{"formula": "substitutional Pd on the W site in freestanding 2H-WS₂ monolayer", "xc": "HSE06", "remark": "an unsure charge correction; such values missed their lab check", "transition level above valence band (-1/-2) [eV]": 2.71, "transition level below conduction band (-1/-2) [eV]": -0.35, "transition level relative to the vacuum level (-1/-2) [eV]": -3.41}
{"formula": "monoclinic HfO₂", "case": "Sn_Hf-V_O, on the O site with 3 Hf neighbours at a mean 2.08 Å, net spin 1 μB at charge -1 and 0 μB at charge -2", "xc": "HISS", "remark": "this method missed its lab check", "transition level above valence band (-1/-2) [eV]": 5.79, "transition level below conduction band (-1/-2) [eV]": 0.78}
{"formula": "4H-SiC", "case": "Fe_Si defect, in its lowest form at each charge", "xc": "DD-r2SCAN", "remark": "not checked against measurements", "transition level above valence band (0/-1) [eV]": 1.11, "pressure coefficient of the transition level's height above the valence band (0/-1) [meV/GPa]": 9, "pressure coefficient of the transition level's depth below the conduction band (0/-1) [meV/GPa]": -6}
{"formula": "Ti interstitial within a freestanding 2H-MoS₂ monolayer", "xc": "r2SCAN+rVV10", "remark": "such values missed their lab check", "transition level above valence band (-1/-2) [eV]": 2.30, "transition level below conduction band (-1/-2) [eV]": -0.54, "transition level relative to the vacuum level (-1/-2) [eV]": -3.86}